| formula | symmetry | system | theory | remark | result |
|---|---|---|---|---|---|
| N$_{8}$Ta$_{5}$V$_{3}$ | Amm2 | - | GGA-PBEsol | - | density of states within about 0.4 eV of the Fermi energy 0.285 states/eV per atom; G$_{H}$ 222.2 GPa; Young's modulus (Voigt–Reuss–Hill average) 551.3 GPa; ν$_{VRH}$ 0.240; polycrystalline longitudinal sound velocity 7.220 km/s; speed of sound (shear waves, polycrystal) 4.221 km/s |
| HfMnSb | P4/nmm | - | r²SCAN | - | ΔE$_{f}$ -0.20 eV atom⁻¹ |
| HfTa2Cu3Zn6 | Cmm2 | - | r²SCAN | - | calculated bandgap energy 0.00 eV |
| HfTaSi3C5 | Cm | - | r²SCAN | - | average volume per atom 12.1 Å³/atom |
| NbO$_{7}$Y$_{3}$ | Pnma | - | r2SCAN+D3(BJ)-ATM | doubtful | average electron effective mass 2.10 m0 |
| CS2 | Pa-3 | at 2 GPa | r2SCAN+D3(BJ) | - | average volume per atom 22.4 Å³/atom |
| Ba$_{2}$CdO$_{6}$U | Fm$\bar{3}$m | - | PBEsol+U | - | calculated bandgap energy 2.95 eV |
| dimanganese boride (Mn$_{2}$B) | I4/mcm | at 4 GPa | r²SCAN | - | relative volume variation -1.123 % |
| C$_{4}$OS$_{5}$ | Pc | at 2 GPa | HSE12s | - | average electron effective mass 1.34 m0 |
| BGa$_{3}$P$_{4}$ | I$\bar{4}$2m | Fmm2 order | PET-OMAD-S (machine-learned potential) | - | ΔE vs. P$\bar{4}$m2 order -52.10 meV/atom |
| Cd3SnS2Se2 | Pmm2 | - | MACE-MPA-0 (machine-learned potential) | - | average volume per atom 23.3 Å³/atom |
| Cu$_{2}$O$_{2}$Sr | I4$_{1}$/amd | +2% biaxial strain in the (001) plane, other dimensions held | r²SCAN | - | average electron effective mass 1.26 m0 |